## intermetallic LiYBi2 [P4/nmm], (102) surface
DFT (r2SCAN) results
surface energy: 0.59 J/m²

## lead diselenide [Pa-3], (111) surface
r2SCAN+rVV10 results
remark: may be polar
surface energy: 0.37 J/m²

## Os4AlSi3 (osmium aluminum silicide) [Im-3m], (110) surface
DFT (PBEsol) results
surface energy: 2.23 J/m²

## Mg6GaGe2 (magnesium gallium germanide) [P-62m], (20-21) surface
DFT (r2SCAN) results
surface energy: 0.81 J/m²

## Ga5Al5BiSb7As2 [P1], (20-1) surface
DFT (r2SCAN) results
surface energy: 0.60 J/m²

## TlNbSe3 [P21/c], (10-1) surface
r2SCAN+rVV10 results
surface energy: 0.40 J/m²

## BeIn6As4Se4 [P-42m], (103) surface
r2SCAN+rVV10 results
surface energy: 0.67 J/m²

## Sr3IrO6 (strontium iridium oxide) [P21/c], (011) surface
DFT (r2SCAN) results
surface energy: 1.08 J/m²

## NdCuSb2 [P4/nmm], (111) surface
DFT (r2SCAN) results
surface energy: 0.80 J/m²

## Li2CdSi [F-43m], (110) surface
r2SCAN+rVV10 results
surface energy: 0.86 J/m²

## intermetallic Cu9Zn5 [R-3m], (0001) surface
DFT (r2SCAN) results
surface energy: 1.26 J/m²

## chalcopyrite BeSnAs2 [I-42d], (213) surface
DFT (r2SCAN) results
remark: may be polar
surface energy: 0.96 J/m²

## Ag2HgSiSe3S [Cm], (001) surface
r2SCAN+rVV10 results
surface energy: 0.38 J/m²

## MgBr2·6H2O [C2/m], (001) surface
r2SCAN+rVV10 results
surface energy: 0.23 J/m²

## Y2GeO5 [Pnma], (110) surface
DFT (r2SCAN) results
surface energy: 1.02 J/m²

## CuAlGeSiAs4 [I-4], (110) surface
DFT (r2SCAN) results
remark: may be polar
surface energy: 0.80 J/m²

## TlSn2Br5 [P21/c], (100) surface
r2SCAN+rVV10 results
surface energy: 0.27 J/m²

## Ba3C (barium carbide) [P63/mcm], (11-20) surface
r2SCAN+D3 results
surface energy: 0.26 J/m²

## MgTaN2 (magnesium tantalum nitride) [P63/mmc], (10-11) surface
DFT (r2SCAN) results
surface energy: 2.09 J/m²

## NaAlTe2 (sodium aluminum telluride) [I-42d], (102) surface
r2SCAN+rVV10 results
surface energy: 0.44 J/m²

## intermetallic ScTiOs2 [Fm-3m], (210) surface
DFT (PBEsol) results
surface energy: 2.88 J/m²

## Y6Al2N (yttrium aluminum nitride) [Fm-3m], (111) surface
DFT (r2SCAN) results
surface energy: 1.10 J/m²

## Be2NiO3 (beryllium nickel oxide) [P42/mmc], (201) surface, spin-restricted
DFT (r2SCAN) results
remark: may be polar
surface energy: 1.77 J/m²

## ordered AgGa0.5Al0.5Te2 [I-42m], (105) surface
DFT (r2SCAN) results
remark: perhaps lowered by a distortion
surface energy: 0.33 J/m²

## BiTa3O10 (bismuth tantalum oxide) [Pmm2], (011) surface
DFT (r2SCAN) results
surface energy: 0.65 J/m²

## alpha-Zr5Si4, (302) surface
DFT (r2SCAN) results
surface energy: 2.03 J/m²

## Li3PS4 [Pna21], (010) surface
DFT (r2SCAN) results
remark: perhaps lowered by a distortion
surface energy: 0.26 J/m²

## Li3MgNiO2F3 [P4/nmm], (001) surface
DFT (r2SCAN) results
surface energy: 0.45 J/m²

## intermetallic Hf2TiPt3Zn3 [Cmcm], (010) surface
DFT (r2SCAN) results
surface energy: 1.77 J/m²

## Ga2SiS [I-42d], (102) surface
DFT (r2SCAN) results
surface energy: 0.82 J/m²

## Nd3MoCr2B12 [C2/m], (11-1) surface
DFT (r2SCAN) results
surface energy: 2.46 J/m²

## Ni12B3P [Pm], (210) surface, spin-restricted
DFT (PBEsol) results
surface energy: 2.61 J/m²